Σ51 (551)[1-10] symmetric tilt grain boundary in fcc Cu, pulled perpendicular to the grain boundary at 0 K, cross-sectional lattice fixed, 48 sites, minimum width 2.5 Å, boundaries spaced 12 Å, plane waves to 450 eV, strain counted from the clean bicrystal by r2SCAN (remark: not fully relaxed) => maximum void radius under 30% tensile strain, atomic radii not subtracted 3.4 Å, largest lateral slip between neighbouring atoms at 30% strain 2.3 Å